Calculated properties

r2SCAN+rVV10 run on Ca3Ag3Zn8 in Immm finished: formation energy = -0.25 eV per atom
r2SCANh run on monoclinic magnesium mercury indium sulfide Mg18Hg17InS36 in C2, #5 finished: formation energy = -0.95 eV per atom
r2SCAN meta-GGA run on monoclinic TaLiSiO5 in C2/c, #15 finished: formation energy = -2.98 eV per atom
vdW-DF3-opt2 run on monoclinic titanium niobium telluride TiNb2Te6 in C2/m, #12 finished: formation energy = -0.52 eV per atom
r2SCAN+rVV10 run on monoclinic barium tin oxide BaSnO2 in P21/c, #14 finished: formation energy = -2.26 eV per atom
r2SCAN meta-GGA run on monoclinic lithium bichromate (Li2Cr2O7) in C2/c, #15 finished: formation energy = -1.98 eV per atom
r2SCAN meta-GGA run on AlTi2C MAX phase in P63/mmc, #194 finished: formation energy = -0.79 eV per atom
r2SCAN meta-GGA run on AgMoO2(AsO4) in P212121 finished: formation energy = -1.47 eV per atom
DFT (PBEsol) run on monoclinic tantalum vanadium silicide Ta3V7Si6 in Cm, #8 finished: formation energy = -0.63 eV per atom
r2SCANh run on SrHg12Cd11O24 in C2/m finished: formation energy = -0.91 eV per atom
r2SCANh run on monoclinic Ta3Bi8Y4SbO28 in P2/m, #10 finished: formation energy = -2.34 eV per atom
r2SCAN meta-GGA run on hexagonal manganese zinc carbide Mn2ZnC in P63/mmc, #194 finished: formation energy = -0.08 eV per atom